Calculations on the gas-phase reaction [FeI2]2 → 2 FeI2 with a collision-limit estimate on ωB97M-V//PBE0-D3(BJ) (remark: not checked against measurements; spin-contaminated; a ground state's spin is unsure) yield an upper bound on log10(k∞/s⁻¹) at 200 °C of 1.0, an upper bound on log10(k∞/s⁻¹) at 300 °C of 4.1 and an upper bound on log10(k∞/s⁻¹) at 400 °C of 6.3.

Calculations on the reaction RuO4 → RuO4* (in which the surface's Si-N bond parts) at a full inhibitor layer of benzenethiol (bound by PhSH + NH2* → C6H5S* + NH3; 3.4 per nm²), less one molecule per cell, on amorphous Si3N4 with 4.3 NH2 and 4.3 NH per nm² (1.16 nm² cell, gas at 10 Pa) with transition-state theory on r2SCAN+rVV10 (remark: not checked against measurements; a higher saddle may lie on the way; from a constrained structure, not a true saddle; its edge-sharing tetrahedra may be unusually reactive; one patch of a glass that a learned potential made; other bonds change too; the product can fall back, so it assumes a further step that takes 1 s; the slab has a lower form; with estimated vibrations) yield a log10 of the net rate per site in s⁻¹ at 150 °C, ignoring competing reactions of -25.1, a log10 of the net rate per site in s⁻¹ at 250 °C, ignoring competing reactions of -20.1 and a log10 of the net rate per site in s⁻¹ at 350 °C, ignoring competing reactions of -17.5.